Crystal & Symmetry & Case & Method & Remark & ε(0) \\
\hline
ordered MgSe$_{0.75}$Te$_{0.25}$ & Cm & uniaxial strain ∥ [010]: -1% & PBEsol & - & 7.6 \\
Cs$_2$Al$_2$Sb$_2$S & C2/m & - & PBEsol & doubtful & 11.6 \\
BeZn$_3$S$_4$ & P-43m & - & r2SCAN & - & 8.3 \\
Rb$_2$CaMgF$_6$ & Fm-3m & - & r2SCAN+D3(BJ) & - & 6.7 \\